Within GGA-PBEsol, BaCaTi2O6 (space group P4mm) is found to have a hole eff. mass (directional harmonic avg.) of 1.407 m_0.